According to DFT-PBEsol, MgCu5 (C2/m) has a bulk modulus of 128 GPa.